4H-SiC (P63mc), Ge on Si's site next to a vacancy of C, 4H polytype, charge +1, spin 1/2, on the hexagonal site of Si and the quasi-cubic site of C, about Cs symmetry, nucleus: C with 4 Si at 1.85 to 1.89 Å, 1.85 Å from the atom with the most spin, mean of 2 alike / r2SCAN on HSE06 geometries / local spin population from Voronoi analysis: 0.030 electrons
diamond cubic Si (Fd-3m), tin-vacancy complex, charge 0, spin 1, about D3d symmetry, nucleus: Sn with 6 Si at 2.86 Å, part of the defect, 2.86 Å from the atom with the most spin / DD-PBE0 on HSE06 geometries (remark: the ground state is unsure) / local spin population from Voronoi analysis: 0.003 electrons